Relaxed structures from a DFT study of interstitial H near the interface of amorphous La2O3 on amorphous SiO2

They can include metastable forms and reference structures, such as a clean host or a free molecule. Learned potentials proposed many of the starting structures, and made any amorphous part.

A periodic cell (HLa36O124Si35, charge -1), relaxed in r2SCAN:
196
Lattice="11 0 0 0 11 0 0 0 26.0342" pbc="T T T"
Si 1.337 3.888 0.058
La 4.866 10.451 0.059
O 5.705 8.102 0.214
O 0.93 8.189 0.326
La 1.301 0.85 0.47
O 7.373 10.846 0.5
O 9.943 0.41 0.781
La 8.679 2.982 0.754
O 2.71 3.351 0.815
O 0.092 3.276 0.891
La 10.296 6.45 0.895
O 2.97 10.416 1.073
La 2.789 7 1.397
O 6.124 3.303 1.498
O 8.772 4.984 2.162
La 7.225 9.031 2.436
O 5.361 10.572 2.378
O 0.871 6.076 2.566
O 9.509 8.284 2.566
O 8.623 2.019 2.794
La 6.48 5.336 2.811
O 1.238 0.882 2.889
O 4.099 5.671 2.911
La 10.025 0.021 3.277
La 2.748 3.747 3.32
O 2.703 8.247 3.391
La 6.337 1.554 3.457
La 3.123 10.622 3.463
O 3.995 2.001 3.871
O 6.298 7.569 3.903
La 9.666 3.872 4.168
La 0.194 7.555 4.208
O 7.855 10.333 4.325
O 6.968 3.878 4.417
O 1.017 3.593 4.855
O 0.283 9.815 4.921
O 10.067 1.647 5.04
La 4.023 7.108 4.958
O 3.644 4.834 5.628
O 10.088 5.722 5.628
La 1.181 1.456 5.834
O 6.218 1.457 5.819
O 2.932 10.709 5.979
O 1.818 7.316 6.067
La 7.321 8.465 6.067
H 6.846 6.08 6.218
La 5.535 3.666 6.295
La 8.384 0.971 6.444
La 1.417 5.089 6.734
O 5.158 8.277 6.817
La 1.289 9.377 7.064
O 8.569 3.1 7.556
La 4.822 10.607 7.648
O 10.568 0.157 7.713
O 1.475 2.777 7.749
O 7.351 10.295 7.676
La 8.768 5.6 7.754
O 8.853 7.91 7.8
O 4.981 1.941 8.37
O 5.974 4.772 8.438
O 10.904 5.226 8.579
O 2.768 9.89 8.662
O 2.841 5.47 8.844
La 4.789 6.812 9.06
La 9.272 9.813 9.15
La 10.539 2.829 9.189
La 6.968 2.862 9.349
La 3.203 3.036 9.354
O 5.164 9.17 9.833
O 8.903 1.339 10.089
O 8.59 4.495 10.147
La 1.133 6.114 10.412
O 0.102 8.523 10.519
O 1.125 3.693 10.726
O 2.644 1.26 10.895
La 2.882 9.859 10.872
O 6.13 6.61 11.146
O 3.194 7.289 11.119
O 8.514 9.823 11.446
O 4.177 3.818 11.566
O 6.53 2.392 11.68
La 6.37 8.884 11.689
La 8.038 5.352 12.107
La 8.543 1.133 12.276
O 4.84 10.588 12.436
La 1.994 2.605 12.548
Si 5.383 3.197 12.478
O 10.648 6.245 12.659
La 10.298 8.747 12.654
La 4.252 6.126 12.77
O 0.025 1.444 13.039
O 1.584 9.718 13.088
O 6.007 4.475 13.239
O 1.956 5.069 13.212
O 8.868 3.379 13.257
O 8.189 7.604 13.371
O 4.593 2.119 13.46
Si 4.753 0.506 13.731
Si 0.577 5.625 13.835
O 5.672 7.739 13.909
O 9.529 10.675 14.073
O 3.378 0.196 14.539
Si 10.624 0.78 14.473
Si 2.08 10.208 14.528
O 6.143 0.345 14.604
Si 7.13 7.749 14.594
Si 9.48 3.497 14.732
O 10.779 4.495 14.708
O 0.952 6.849 14.907
O 0.908 0.109 15.246
O 9.965 2.047 15.318
O 3.532 6.354 15.419
O 2.528 8.897 15.395
O 7.369 9.137 15.422
O 8.304 4.095 15.704
O 7.414 6.582 15.697
Si 2.233 7.361 15.745
Si 6.722 10.523 15.887
O 5.656 4.741 16.191
Si 7.253 5.133 16.36
Si 4.246 5.407 16.588
O 7.823 0.395 16.696
O 3.119 4.294 16.943
O 5.453 10.266 16.867
O 2.087 7.305 17.363
O 0.977 2.878 17.729
O 4.489 6.394 17.851
Si 8.29 1.157 18.033
O 7.612 5.175 17.957
O 9.899 1.327 18.135
O 7.577 2.604 18.16
Si 2.383 3.538 18.169
Si 3.343 7.417 18.398
Si 5.189 9.886 18.406
O 3.923 8.903 18.495
O 3.411 2.388 18.64
Si 10.762 2.55 18.758
O 9.771 3.832 18.908
Si 8.148 3.95 18.87
O 6.535 9.173 19.008
O 4.829 0.227 19.242
O 7.844 0.375 19.366
O 1.956 4.558 19.364
Si 3.765 1.302 19.782
O 2.885 6.942 19.846
Si 7.595 9.924 19.99
O 0.381 2.181 20.219
O 9.042 9.219 20.211
O 2.426 0.528 20.254
O 7.613 4.066 20.387
Si 2.508 5.533 20.529
O 4.406 2.147 21.01
Si 1.105 1.003 21.081
O 3.836 4.801 21.073
O 0.309 8.2 21.194
O 0.042 10.801 21.156
Si 10.245 9.411 21.309
O 6.8 10.104 21.374
O 1.479 5.932 21.725
Si 4.391 3.519 21.867
Si 7.449 3.811 21.969
Si 1.318 7.483 22.248
O 2.836 8.104 22.226
O 8.01 2.353 22.433
O 5.874 3.863 22.358
O 1.641 1.532 22.512
O 9.521 9.411 22.739
O 8.156 4.994 22.787
Si 6.28 10.086 22.872
O 4.726 9.694 23.064
O 3.49 3.324 23.195
Si 3.85 8.372 23.439
O 6.367 0.556 23.532
O 0.802 7.76 23.748
O 7.145 9.024 23.724
Si 7.556 1.644 23.837
Si 2.448 2.175 23.775
O 4.887 7.19 23.78
Si 8.727 8.698 23.928
O 8.967 7.123 23.981
Si 8.296 5.663 24.255
O 8.802 0.834 24.505
O 1.34 2.966 24.672
O 0.939 10.331 24.716
O 3.362 1.308 24.782
O 3.024 8.667 24.812
O 6.988 2.711 24.87
Si 1.32 8.821 24.944
O 6.84 5.935 24.954
O 9.206 4.891 25.288
Si 5.506 6.828 25.27
O 9.16 9.297 25.36
La 4.869 3.501 25.718
Si 8.819 10.833 25.836
O 1.342 5.462 25.896
O 4.516 5.781 25.99

A periodic cell (HLa36O124Si35, charge +1), relaxed in r2SCAN:
196
Lattice="11 0 0 0 11 0 0 0 26.0342" pbc="T T T"
La 4.888 10.433 0.095
O 4.7 5.762 0.224
O 5.817 8.116 0.281
La 1.328 0.875 0.39
O 0.959 8.158 0.393
O 7.414 10.842 0.613
La 8.699 2.976 0.734
O 2.734 3.39 0.692
O 9.982 0.416 0.814
La 10.265 6.433 0.847
O 0.131 3.294 0.875
O 2.988 10.513 1.104
La 2.756 6.887 1.416
O 6.034 3.185 1.483
O 8.686 4.959 2.131
La 7.267 8.927 2.438
O 0.84 6.032 2.545
O 9.507 8.195 2.502
O 5.348 10.511 2.463
La 6.327 5.244 2.736
O 8.589 2.043 2.829
O 1.401 1.159 2.924
La 2.521 3.581 3.132
O 3.972 5.547 3.182
La 10.072 0.123 3.277
O 2.708 8.238 3.336
La 6.352 1.467 3.364
La 3.037 10.576 3.49
O 6.329 7.45 3.981
La 0.205 7.604 4.115
O 4.1 2.352 4.181
La 9.531 3.948 4.186
O 8.007 10.236 4.307
O 6.999 4.018 4.519
O 0.519 9.906 4.704
O 1.016 3.709 4.882
O 10.122 1.695 5.029
La 4.005 7.175 4.973
O 9.962 5.803 5.636
O 6.337 1.309 5.705
La 1.234 1.559 5.836
O 1.753 7.349 6.003
O 3.018 10.749 5.987
La 5.386 3.34 6.111
La 7.407 8.562 6.052
O 3.669 5.082 6.256
La 8.497 1.007 6.5
La 1.167 5.185 6.746
O 5.25 8.219 6.819
La 1.33 9.431 7.008
H 3.614 5.251 7.235
O 10.576 0.024 7.61
O 8.654 3.11 7.572
O 7.37 10.306 7.631
La 4.866 10.562 7.689
O 1.367 2.847 7.757
La 8.658 5.606 7.809
O 8.776 7.908 7.814
O 6.255 4.952 8.132
O 4.961 2.03 8.227
O 10.821 5.315 8.649
O 2.812 9.792 8.642
O 2.889 5.494 8.8
La 4.852 6.887 9.094
La 9.286 9.784 9.174
La 6.944 2.945 9.284
La 10.489 2.93 9.3
La 3.121 3.03 9.343
O 5.225 9.185 9.809
O 8.857 1.343 10.017
O 8.558 4.481 10.149
La 1.173 6.184 10.449
O 0.131 8.564 10.525
O 1.159 3.757 10.738
O 2.6 1.271 10.848
La 2.841 9.865 10.883
O 6.157 6.625 11.122
O 3.228 7.321 11.13
O 8.509 9.826 11.437
O 4.176 3.828 11.495
O 6.507 2.392 11.592
La 6.371 8.898 11.735
La 8.038 5.377 12.142
La 8.515 1.154 12.238
Si 5.375 3.196 12.412
O 4.804 10.582 12.431
La 2.003 2.622 12.569
O 10.674 6.274 12.632
La 10.29 8.77 12.687
La 4.253 6.126 12.809
O 0.022 1.485 13.008
O 1.571 9.738 13.072
O 8.845 3.386 13.236
O 6.001 4.468 13.182
O 1.962 5.084 13.213
O 4.587 2.125 13.398
O 8.194 7.603 13.378
Si 4.73 0.516 13.723
Si 0.578 5.649 13.831
O 5.686 7.713 13.908
O 9.507 10.719 14.017
Si 10.606 0.814 14.443
O 3.337 0.246 14.511
Si 2.059 10.231 14.519
O 6.105 0.351 14.607
Si 7.14 7.75 14.614
Si 9.457 3.516 14.718
O 10.753 4.52 14.673
O 0.947 6.874 14.897
O 0.873 0.122 15.219
O 9.951 2.07 15.293
O 3.52 6.381 15.422
O 2.52 8.924 15.377
O 7.369 9.162 15.387
O 8.279 4.113 15.682
O 7.427 6.6 15.724
Si 2.224 7.39 15.749
Si 6.701 10.528 15.891
O 5.641 4.779 16.176
Si 7.24 5.144 16.374
Si 4.23 5.432 16.599
O 7.801 0.397 16.697
O 3.105 4.317 16.945
O 5.448 10.227 16.872
O 2.075 7.344 17.363
O 0.962 2.909 17.721
O 4.466 6.415 17.865
Si 8.288 1.14 18.041
O 7.591 5.152 17.969
O 9.896 1.333 18.1
O 7.558 2.578 18.183
Si 2.378 3.541 18.166
Si 3.322 7.439 18.415
Si 5.194 9.88 18.424
O 3.914 8.918 18.533
O 3.404 2.375 18.602
Si 10.751 2.549 18.744
O 9.75 3.82 18.926
Si 8.127 3.928 18.885
O 6.535 9.164 19.037
O 4.857 0.242 19.235
O 7.891 0.337 19.379
O 1.981 4.533 19.395
Si 3.77 1.305 19.753
O 2.844 6.954 19.855
Si 7.604 9.9 20.019
O 2.44 0.514 20.229
O 0.377 2.155 20.195
O 9.035 9.172 20.282
O 7.584 4.039 20.404
Si 2.522 5.533 20.541
Si 1.109 0.977 21.042
O 4.392 2.17 20.983
O 3.886 4.845 21.074
O 0.052 10.771 21.144
O 0.343 8.177 21.256
Si 10.266 9.382 21.342
O 6.797 10.104 21.403
Si 4.396 3.533 21.845
O 1.507 5.899 21.763
Si 7.444 3.785 21.983
Si 1.348 7.443 22.299
O 2.881 8.037 22.313
O 5.871 3.82 22.41
O 1.641 1.503 22.481
O 8.017 2.33 22.46
O 8.146 4.986 22.791
O 9.582 9.398 22.8
Si 6.311 10.035 22.909
O 3.467 3.344 23.165
O 4.772 9.614 23.17
Si 3.878 8.303 23.535
O 6.397 0.498 23.6
Si 2.438 2.176 23.718
O 7.19 8.96 23.731
O 0.838 7.72 23.809
Si 7.578 1.609 23.856
O 4.871 7.097 23.94
Si 8.773 8.672 23.966
O 9.025 7.094 24.058
Si 8.334 5.63 24.256
O 8.817 0.819 24.565
O 1.303 2.952 24.612
O 3.35 1.324 24.748
O 0.955 10.287 24.767
O 7.016 2.683 24.893
O 3.052 8.638 24.907
O 6.899 5.9 25.01
Si 1.345 8.778 24.998
O 9.25 4.821 25.261
Si 5.594 6.805 25.393
O 9.162 9.281 25.414
La 4.899 3.488 25.598
O 1.344 5.476 25.834
Si 8.838 10.819 25.892
Si 1.329 3.899 25.998

A periodic cell (HLa36O124Si35, charge +2, net moment 1 μB), relaxed in r2SCAN:
196
Lattice="11 0 0 0 11 0 0 0 26.0342" pbc="T T T"
O 4.564 5.757 0.021
La 4.904 10.453 0.014
Si 1.349 3.87 0.052
O 5.731 8.083 0.289
O 0.917 8.183 0.334
La 1.326 0.844 0.448
O 7.399 10.817 0.567
La 8.709 2.943 0.733
O 9.957 0.428 0.817
O 2.729 3.349 0.804
La 10.33 6.391 0.805
O 0.109 3.31 0.936
O 3.047 10.476 1.103
La 2.787 7.005 1.314
O 6.067 3.251 1.538
O 8.771 5.006 2.133
La 7.225 8.996 2.426
O 0.868 6.091 2.545
O 5.412 10.557 2.471
La 6.472 5.298 2.705
O 9.516 8.477 2.689
O 8.592 2.031 2.839
O 1.28 0.895 2.931
O 4.1 5.711 2.887
La 10.046 0.03 3.278
La 2.748 3.766 3.263
O 2.697 8.281 3.343
La 6.334 1.565 3.432
La 3.153 10.629 3.448
O 4 2.069 4.027
O 6.408 7.498 4.044
La 9.709 3.933 4.115
La 0.23 7.601 4.161
O 7.912 10.315 4.448
O 6.934 4.002 4.5
O 1.023 3.666 4.81
La 4.015 7.09 4.814
O 10.112 1.684 5.032
O 0.416 9.872 5.007
O 3.604 4.898 5.574
O 10.059 5.781 5.605
La 1.262 1.498 5.732
O 6.207 1.381 5.884
O 1.855 7.375 6.046
La 7.515 8.598 6.002
La 5.405 3.608 6.227
O 3.047 10.776 6.174
La 8.467 1.077 6.445
La 1.444 5.121 6.708
O 5.185 8.227 6.81
La 1.4 9.393 7.065
H 4.359 8.507 7.273
O 8.723 3.152 7.597
O 7.386 10.332 7.61
La 5.04 10.916 7.559
O 1.562 2.8 7.658
O 9.016 8.025 7.687
O 10.678 0.284 7.777
La 8.867 5.672 7.756
O 6.258 5.049 8.041
O 5.073 2.126 8.338
O 10.939 5.221 8.58
O 3.249 9.064 8.559
O 2.896 5.383 8.875
La 10.626 2.71 9.092
La 4.733 6.791 9.162
La 9.364 9.887 9.161
La 7.068 3.102 9.33
La 3.169 2.989 9.365
O 5.073 9.303 9.776
O 8.886 1.395 10.034
O 8.533 4.709 10.161
La 1.16 6.01 10.463
O 0.273 8.797 10.494
O 2.531 1.132 10.746
O 1.141 3.644 10.7
La 2.709 9.761 10.889
O 6.085 6.671 11.149
O 3.179 7.249 11.163
O 8.482 9.818 11.384
O 4.153 3.8 11.511
O 6.519 2.405 11.584
La 6.347 8.899 11.754
La 8.523 1.173 12.242
La 8.04 5.411 12.203
Si 5.369 3.175 12.414
O 4.716 10.504 12.437
La 1.987 2.542 12.53
O 10.64 6.289 12.631
La 10.29 8.799 12.662
La 4.227 6.104 12.868
O 0.028 1.44 13.022
O 1.578 9.712 13.086
O 8.842 3.381 13.234
O 5.976 4.454 13.188
O 1.902 5.033 13.156
O 4.581 2.069 13.362
O 8.161 7.688 13.351
Si 4.702 0.464 13.716
Si 0.551 5.634 13.82
O 5.676 7.75 13.901
O 9.494 10.691 14.006
O 3.314 0.24 14.53
Si 10.595 0.779 14.459
Si 2.055 10.202 14.544
O 6.097 0.285 14.564
Si 7.128 7.773 14.62
Si 9.444 3.497 14.725
O 10.722 4.522 14.676
O 0.957 6.853 14.873
O 0.848 0.069 15.235
O 9.943 2.047 15.285
O 3.51 6.345 15.419
O 2.527 8.892 15.383
O 7.353 9.143 15.458
O 7.437 6.554 15.643
O 8.259 4.074 15.684
Si 2.217 7.359 15.754
Si 6.684 10.533 15.904
O 5.635 4.767 16.171
Si 7.234 5.128 16.364
Si 4.223 5.405 16.611
O 7.781 0.437 16.674
O 5.422 10.277 16.88
O 3.102 4.291 16.954
O 2.063 7.307 17.363
O 0.943 2.902 17.734
O 4.465 6.406 17.857
Si 8.258 1.164 18.037
O 7.592 5.173 17.953
O 9.867 1.347 18.115
O 7.535 2.605 18.185
Si 2.361 3.53 18.182
Si 3.316 7.427 18.411
Si 5.163 9.888 18.426
O 3.89 8.913 18.496
O 3.381 2.367 18.635
Si 10.731 2.558 18.763
O 9.734 3.834 18.936
Si 8.114 3.952 18.889
O 6.506 9.163 19.024
O 4.818 0.227 19.268
O 7.834 0.348 19.356
O 1.962 4.543 19.391
Si 3.741 1.298 19.79
O 2.859 6.947 19.857
Si 7.58 9.905 19.996
O 0.358 2.173 20.217
O 9.023 9.198 20.239
O 2.407 0.517 20.269
O 7.562 4.072 20.405
Si 2.507 5.532 20.543
O 4.37 2.157 21.02
Si 1.079 0.997 21.077
O 3.848 4.825 21.101
O 0.329 8.208 21.206
O 0.011 10.802 21.174
Si 10.24 9.399 21.316
O 6.794 10.091 21.395
O 1.485 5.926 21.749
Si 4.373 3.524 21.876
Si 7.421 3.813 21.985
Si 1.331 7.479 22.252
O 2.861 8.086 22.269
O 5.853 3.829 22.42
O 1.615 1.522 22.519
O 8.01 2.366 22.47
O 8.117 5.012 22.801
O 9.541 9.374 22.767
Si 6.304 10.058 22.897
O 3.462 3.331 23.212
O 4.751 9.675 23.161
Si 3.868 8.343 23.483
O 6.396 0.523 23.583
Si 2.433 2.161 23.761
O 4.91 7.168 23.848
O 0.81 7.757 23.76
O 7.168 8.994 23.758
Si 7.569 1.634 23.857
Si 8.752 8.676 23.959
O 9.003 7.1 24.085
Si 8.309 5.637 24.272
O 8.815 0.846 24.561
O 1.322 2.924 24.7
O 0.965 10.33 24.75
O 3.363 1.305 24.78
O 6.995 2.68 24.92
O 3.032 8.635 24.864
Si 1.322 8.809 24.944
O 6.88 5.913 25.037
O 9.23 4.821 25.271
Si 5.545 6.811 25.324
O 9.183 9.294 25.393
La 4.871 3.484 25.639
O 1.36 5.448 25.875
Si 8.838 10.823 25.869

A periodic cell (HLa36O124Si35, net moment 1 μB), relaxed in r2SCAN:
196
Lattice="11 0 0 0 11 0 0 0 26.0342" pbc="T T T"
Si 1.361 3.875 0.051
La 4.887 10.402 0.073
O 5.69 8.061 0.225
O 0.953 8.161 0.354
La 1.34 0.845 0.477
O 7.4 10.836 0.588
La 8.708 2.972 0.74
O 9.98 0.398 0.791
O 2.728 3.317 0.805
O 0.115 3.306 0.92
La 10.344 6.397 0.907
O 3.007 10.435 1.125
La 2.846 6.981 1.371
O 6.137 3.202 1.518
O 8.758 4.942 2.203
La 7.266 8.868 2.416
O 5.376 10.455 2.419
O 0.948 6.029 2.587
O 9.566 8.237 2.556
O 8.651 1.984 2.788
O 1.322 0.91 2.945
La 6.474 5.161 2.92
O 4.126 5.643 2.879
La 2.678 3.751 3.281
La 10.065 10.968 3.263
La 6.43 1.379 3.357
O 2.782 8.248 3.391
La 3.141 10.581 3.51
O 4.094 2.13 4.034
O 6.426 7.417 3.983
La 9.682 3.813 4.182
La 0.242 7.529 4.195
O 7.93 10.253 4.222
O 6.965 3.701 4.584
O 0.984 3.546 4.847
La 4.08 7.074 4.941
O 0.386 9.801 4.904
O 10.035 1.566 5.04
O 3.573 4.82 5.52
O 10.139 5.699 5.615
O 6.145 1.058 5.758
La 1.171 1.383 5.834
O 1.868 7.296 6.035
La 5.159 3.165 6.057
La 7.454 8.521 6.071
O 2.921 10.738 6.171
La 8.36 1.024 6.449
La 1.463 5.066 6.697
O 5.266 8.332 6.77
La 1.265 9.26 7.112
H 6.234 5.558 7.359
O 8.753 3.101 7.594
O 9.28 8.063 7.645
O 1.643 2.785 7.684
La 8.949 5.689 7.719
O 7.454 10.284 7.702
La 4.893 10.561 7.654
O 10.678 0.344 7.782
O 5.997 4.816 7.979
O 5.082 2.01 8.291
O 10.963 5.194 8.579
O 2.889 9.101 8.656
O 2.857 5.488 8.873
La 10.681 2.681 9.082
La 4.552 7.17 9.076
La 9.354 9.884 9.173
La 7.084 2.984 9.279
La 3.27 3.084 9.34
O 5.224 9.349 9.845
O 8.91 1.441 10.076
O 8.401 4.749 10.062
La 1.149 6.079 10.428
O 0.196 8.762 10.559
O 2.551 1.233 10.716
O 1.159 3.695 10.683
La 2.709 9.836 10.864
O 6.019 6.728 11.153
O 3.135 7.364 11.163
O 8.517 9.881 11.436
O 4.151 3.829 11.54
O 6.518 2.439 11.586
La 6.346 8.978 11.743
La 7.981 5.454 12.111
La 8.534 1.204 12.267
Si 5.378 3.213 12.428
La 1.996 2.602 12.487
O 4.693 10.567 12.465
O 10.632 6.305 12.62
La 10.289 8.819 12.684
La 4.246 6.167 12.783
O 0.031 1.498 13.035
O 1.57 9.797 13.108
O 8.848 3.452 13.22
O 5.991 4.494 13.192
O 1.911 5.077 13.158
O 4.596 2.123 13.402
O 8.17 7.66 13.37
Si 4.7 0.516 13.741
Si 0.552 5.67 13.802
O 5.664 7.755 13.938
O 9.507 10.744 14.048
Si 10.606 0.84 14.472
O 3.335 0.283 14.591
O 6.108 0.334 14.578
Si 7.125 7.782 14.615
Si 2.057 10.268 14.562
Si 9.448 3.56 14.707
O 10.734 4.573 14.691
O 0.953 6.902 14.857
O 0.863 0.149 15.266
O 9.937 2.111 15.288
O 3.506 6.385 15.408
O 2.51 8.944 15.401
O 7.371 9.172 15.429
O 8.264 4.124 15.683
O 7.43 6.614 15.706
Si 2.215 7.401 15.736
Si 6.704 10.552 15.887
O 5.637 4.793 16.17
Si 7.234 5.166 16.366
Si 4.223 5.443 16.583
O 7.805 0.448 16.665
O 3.106 4.323 16.94
O 5.452 10.287 16.88
O 2.062 7.333 17.352
O 0.963 2.914 17.73
O 4.466 6.431 17.842
Si 8.278 1.179 18.02
O 7.589 5.188 17.962
O 9.887 1.358 18.114
O 7.557 2.62 18.167
Si 2.376 3.559 18.167
Si 3.317 7.447 18.395
Si 5.173 9.905 18.419
O 3.896 8.934 18.487
O 3.402 2.4 18.622
Si 10.747 2.575 18.755
O 9.752 3.853 18.913
Si 8.129 3.965 18.878
O 6.505 9.182 19.042
O 4.822 0.249 19.251
O 7.845 0.369 19.339
O 1.969 4.566 19.379
Si 3.752 1.326 19.776
O 2.867 6.964 19.844
Si 7.579 9.94 20.002
O 2.414 0.549 20.247
O 0.363 2.195 20.215
O 9.017 9.225 20.248
O 7.595 4.067 20.399
Si 2.51 5.554 20.538
O 4.386 2.179 21.004
Si 1.091 1.016 21.073
O 3.842 4.838 21.102
O 0.298 8.214 21.22
O 0.028 10.814 21.154
Si 10.233 9.426 21.328
O 6.796 10.165 21.392
O 1.477 5.945 21.733
Si 4.386 3.539 21.876
Si 7.445 3.8 21.979
O 2.829 8.118 22.244
Si 1.312 7.491 22.262
O 8.001 2.334 22.441
O 5.872 3.857 22.384
O 1.63 1.533 22.511
O 8.174 4.969 22.801
O 9.533 9.436 22.774
Si 6.279 10.098 22.888
O 4.726 9.698 23.092
O 3.485 3.324 23.207
Si 3.853 8.37 23.449
O 6.362 0.553 23.591
O 7.146 9.025 23.728
Si 2.445 2.166 23.77
O 4.896 7.187 23.774
O 0.807 7.753 23.772
Si 7.562 1.64 23.854
Si 8.728 8.699 23.94
O 8.972 7.124 23.977
Si 8.312 5.66 24.256
O 8.794 0.83 24.55
O 1.332 2.945 24.682
O 3.358 1.297 24.781
O 3.038 8.65 24.838
O 0.956 10.316 24.763
O 7.019 2.727 24.883
O 6.855 5.924 24.953
Si 1.331 8.8 24.968
O 9.223 4.9 25.303
Si 5.511 6.797 25.256
O 9.141 9.284 25.388
La 4.888 3.465 25.701
O 1.385 5.45 25.895
Si 8.828 10.822 25.874
O 4.516 5.738 25.952

A periodic cell (HLa36O124Si35, charge -1), relaxed in r2SCAN:
196
Lattice="11 0 0 0 11 0 0 0 26.0342" pbc="T T T"
Si 1.354 3.884 0.053
La 4.893 10.442 0.072
O 5.71 8.089 0.234
O 0.943 8.195 0.324
La 1.321 0.848 0.476
O 7.394 10.827 0.516
La 8.708 2.979 0.75
O 9.959 0.413 0.786
O 2.726 3.343 0.808
O 0.112 3.273 0.893
La 10.314 6.451 0.886
O 2.997 10.421 1.08
La 2.807 7.014 1.388
O 6.117 3.286 1.488
O 8.798 4.977 2.147
O 5.38 10.573 2.398
La 7.244 9.028 2.478
O 0.894 6.091 2.552
O 9.518 8.284 2.554
La 6.482 5.353 2.742
O 8.622 2.03 2.804
O 1.249 0.87 2.893
O 4.112 5.693 2.902
La 10.034 0.033 3.286
La 2.761 3.768 3.312
La 6.335 1.581 3.436
O 2.732 8.264 3.38
La 3.14 10.623 3.474
O 3.991 2.01 3.897
O 6.355 7.525 3.949
La 9.659 3.883 4.176
La 0.206 7.561 4.197
O 6.958 3.971 4.4
O 7.877 10.313 4.357
O 1.024 3.611 4.829
O 0.27 9.817 4.926
O 10.08 1.658 5.047
La 4.048 7.123 4.954
O 3.66 4.848 5.607
O 10.103 5.74 5.624
La 1.222 1.461 5.812
O 6.279 1.52 5.774
O 1.831 7.324 6.034
O 2.914 10.696 6.007
La 7.367 8.447 6.109
La 5.543 3.672 6.285
La 8.394 0.976 6.444
H 6.764 6.055 6.523
La 1.459 5.096 6.713
O 5.19 8.281 6.804
La 1.263 9.353 7.069
O 8.549 3.135 7.542
O 1.603 2.79 7.702
O 7.394 10.272 7.675
La 4.814 10.542 7.702
O 10.633 0.284 7.766
La 8.891 5.625 7.775
O 9.021 7.961 7.772
O 5.037 1.804 8.41
O 5.558 4.558 8.585
O 10.95 5.153 8.567
O 2.776 9.681 8.661
O 2.787 5.552 8.824
La 10.659 2.726 9.114
La 4.747 6.809 9.07
La 9.322 9.846 9.173
La 6.992 2.852 9.344
La 3.354 3.118 9.306
O 5.181 9.182 9.84
O 8.96 1.366 10.099
O 8.485 4.62 10.087
La 1.138 6.092 10.421
O 0.105 8.56 10.534
O 1.159 3.675 10.677
O 2.658 1.239 10.816
La 2.864 9.852 10.873
O 3.188 7.273 11.132
O 6.105 6.623 11.161
O 8.521 9.836 11.441
O 4.175 3.811 11.592
O 6.55 2.405 11.681
La 6.371 8.893 11.698
La 8.022 5.369 12.104
La 8.568 1.146 12.281
O 4.823 10.575 12.445
La 2.022 2.58 12.479
Si 5.397 3.195 12.488
O 10.637 6.244 12.659
La 10.302 8.749 12.666
La 4.252 6.123 12.784
O 0.046 1.445 13.039
O 1.593 9.726 13.098
O 8.886 3.393 13.248
O 1.94 5.056 13.191
O 6.013 4.474 13.251
O 8.185 7.614 13.368
O 4.614 2.105 13.462
Si 4.758 0.494 13.74
Si 0.573 5.621 13.829
O 5.673 7.741 13.926
O 9.543 10.682 14.073
Si 10.641 0.786 14.474
Si 2.089 10.211 14.54
O 3.389 0.195 14.559
O 6.154 0.323 14.601
Si 7.134 7.746 14.601
Si 9.485 3.502 14.73
O 10.772 4.514 14.726
O 0.962 6.853 14.891
O 0.916 0.11 15.257
O 9.973 2.052 15.311
O 3.532 6.349 15.42
O 2.534 8.896 15.402
O 7.385 9.125 15.44
O 8.297 4.077 15.702
O 7.425 6.569 15.691
Si 2.235 7.358 15.742
Si 6.734 10.513 15.892
O 5.657 4.738 16.194
Si 7.255 5.123 16.358
Si 4.248 5.405 16.589
O 7.833 0.395 16.694
O 3.122 4.294 16.949
O 5.467 10.261 16.875
O 2.086 7.3 17.361
O 0.976 2.883 17.733
O 4.491 6.396 17.851
Si 8.296 1.151 18.034
O 7.614 5.166 17.956
O 9.905 1.327 18.136
O 7.578 2.595 18.169
Si 2.387 3.533 18.171
Si 3.342 7.416 18.395
Si 5.194 9.879 18.412
O 3.922 8.902 18.494
O 3.412 2.375 18.63
Si 10.764 2.55 18.761
O 9.77 3.828 18.918
Si 8.147 3.945 18.874
O 6.534 9.161 19.022
O 4.837 0.221 19.248
O 7.854 0.359 19.362
O 1.97 4.545 19.377
Si 3.77 1.297 19.779
O 2.885 6.94 19.843
Si 7.603 9.912 19.993
O 0.387 2.178 20.22
O 9.05 9.204 20.213
O 2.432 0.522 20.255
O 7.608 4.062 20.391
Si 2.521 5.531 20.533
O 4.408 2.151 21.002
Si 1.11 0.997 21.079
O 3.857 4.81 21.076
O 0.045 10.796 21.148
O 0.325 8.197 21.195
Si 10.255 9.403 21.306
O 6.82 10.103 21.383
O 1.494 5.928 21.731
Si 4.397 3.518 21.865
Si 7.453 3.805 21.973
Si 1.334 7.48 22.25
O 2.854 8.095 22.231
O 8.025 2.35 22.437
O 5.879 3.846 22.372
O 1.644 1.521 22.512
O 9.535 9.407 22.739
O 8.155 4.994 22.787
Si 6.297 10.083 22.879
O 4.743 9.688 23.069
O 3.486 3.323 23.186
Si 3.867 8.367 23.445
O 6.38 0.553 23.54
O 0.816 7.763 23.749
O 7.162 9.023 23.735
Si 7.574 1.638 23.842
Si 2.453 2.168 23.771
O 4.906 7.186 23.791
Si 8.745 8.695 23.931
O 8.985 7.12 23.979
Si 8.313 5.66 24.255
O 8.814 0.825 24.513
O 1.347 2.958 24.671
O 0.96 10.337 24.715
O 3.378 1.309 24.776
O 3.039 8.663 24.817
O 7.01 2.708 24.875
Si 1.335 8.825 24.942
O 6.866 5.939 24.969
O 9.229 4.883 25.278
Si 5.523 6.82 25.28
O 9.186 9.292 25.361
La 4.876 3.484 25.694
Si 8.836 10.824 25.845
O 1.36 5.457 25.889
O 4.539 5.765 25.995
